First-principles data

TiSSe (R3̄m) by r²SCAN+D3(BJ) → N(E) within ~0.2 eV of E_F 0.178 states/eV per atom
InAlTe₃ (P2₁/m), +2.4% shear strain between [010] and [001] by rVV10 → calculated VBM–CBM gap 0.3 eV
SrGe₂S₃ (P3̄m1) by HSE → average volume per atom 22 A^3/atom
Cs₂PdCl₆ (Fm3̄m) by GGA-PBEsol → average volume per atom 29 A^3/atom
Y₂Ag₂Sn (P2/m) by optB86b-vdW → N(E) within ~0.4 eV of E_F 0.695 states/eV per atom
CO₂-I by DD-RSH-CAM → calculated VBM–CBM gap 12.7 eV
Cd₃PBrI₂ (Pm), -1.5% uniaxial strain along [010] by r²SCAN → calculated direct gap E_g,dir 1.625 eV
CdMgSSe (R3m), +1.5% biaxial strain in the (0001) plane, other dimensions held by GGA-PBEsol → strain energy per atom 4.290 meV/atom, average in-plane stress (σ_xx + σ_yy)/2 (tensile > 0) 1.758 GPa
RhCu7 (Fm-3m) by GGA-PBEsol → E_f 0.0 eV/atom
MoRu₃ (P6₃/mmc) by GGA-PBEsol → N(E) within ~0.2 eV of E_F 0.927 states/eV per atom
AgZnGaS3 (Cm) by r²SCAN+D4 (remark: doubtful: it includes the strain energy of another functional's geometry) → E_f -0.8 eV/atom
Mg₃N₂ (P6₃/mmc), +1% biaxial strain in the (0001) plane by r²SCAN → unit-cell parameter a 3.489 Å, c 12.01 Å, ρ 2.648 g/cm3, nearest-neighbor distance averaged over all atoms 2.072 Å, shortest center-to-vertex distance in the N coordination polyhedron 2.014 Å, distance from N to its farthest first-shell neighbor 2.227 Å [observed: unstrained Mg3N2 (Mn2O3 type, Ia-3): density = 2.712 g/cm³]
Ta₂WO₈ (Cm) by HSE (remark: without LO-TO splitting) → highest Γ-point phonon frequency 1015 cm-1
NiZrF₆ (Fm3̄m), -1.5% biaxial strain in the (001) plane by r²SCAN → net magnetization 0.2 μB per atom
ordered Mg₀.₁₂₅Zn₀.₈₇₅S₀.₆₂₅Se₀.₃₇₅ (P3m1) by PET-OMat-S+D3(BJ) (machine-learned potential) → elastic stiffness c44 22.87 GPa, ν_H 0.318, longitudinal wave velocity of the polycrystalline aggregate 4.933 km s⁻¹, transverse elastic wave velocity in the polycrystal 2.549 km s⁻¹, Θ_D (elastic) 308.0 K
ordered Ba₀.₅Ca₀.₅ZnSn (P3̄m1) by HSE → bulk modulus K 40 GPa